Calculated properties

When CoFeSc in #91 is calculated with GGA-PBE, the net spin moment is 0.9 μB per atom.
When Tl3SeF in R3c is calculated with vdW-DF-cx, the net spin moment is 0.0 μB per atom.
When Al$_{3}$FeO$_{12}$Sc$_{4}$ in #187 is calculated with r2SCAN+U, the net spin moment is 0.0 μB per atom.
When CaI$_{4}$Mn in #12 is calculated with r2SCAN+rVV10, the net spin moment is 0.0 μB per atom.
When ClHfLu$_{2}$N$_{3}$ in #187 is calculated with r2SCAN+rVV10, the net spin moment is 0.0 μB per atom.
When CdHg$_{3}$O$_{4}$ in #12 is calculated with r2SCAN+rVV10, the net spin moment is 0.0 μB per atom.
We ran r²SCAN on Gd$_{2}$Ge$_{2}$In in #127 and found that its net spin moment is 0.0 μB per atom.
When Eu$_{2}$F$_{6}$LiNa in #148 is calculated with r2SCAN+rVV10, the net spin moment is 1.4 μB per atom.
When PdTiF6 in R-3 is calculated with r²SCAN, the net spin moment is 0.0 μB per atom.
When Na5LiO3 in Cm is calculated with GGA-PBE, the net spin moment is 0.0 μB per atom.
When GeO$_{2}$ in #146 is calculated with HSE, the net spin moment is 0.0 μB per atom.
When CoF$_{6}$K$_{3}$ in #225 is calculated with PBE+U, the net spin moment is 0.0 μB per atom.
We ran r²SCAN on Be$_{2}$Co$_{2}$Pt in #139 (remark: the magnetic order is undecided) and found that its net spin moment is 0.6 μB per atom.
When As$_{3}$KSi$_{2}$ in #12 is calculated with r²SCAN, the net spin moment is 0.0 μB per atom.
We ran GGA-PBE on Fe$_{2}$NaO$_{4}$Rb in #5 and found that its net spin moment is 0.0 μB per atom.
We ran GGA-PBEsol on LiRhTl2 in Fm-3m and found that its net spin moment is 0.0 μB per atom.
We ran r2SCAN+U on CaMn$_{2}$O$_{6}$Sr in #31 and found that its net spin moment is 0.0 μB per atom.
We ran GGA-PBE on LiTaIrAl in F-43m and found that its net spin moment is 0.0 μB per atom.
We ran r²SCAN on CoGdSi$_{2}$ in #63 and found that its net spin moment is 0.0 μB per atom.
We ran GGA-PBE on As$_{2}$Sr$_{2}$Te in #139 and found that its net spin moment is 0.0 μB per atom.
When BaFeBO4 in #149 is calculated with r2SCAN+U, the net spin moment is 0.0 μB per atom.
We ran r2SCAN+U on Cs3Tl4Fe2F11 in I4/mmm (remark: the magnetic order is undecided) and found that its net spin moment is 0.0 μB per atom.
We ran r²SCAN on V2P in Pnma and found that its net spin moment is 0.0 μB per atom.
When Cu$_{2}$O$_{3}$Tc in #12 is calculated with r2SCAN+rVV10, the net spin moment is 0.0 μB per atom.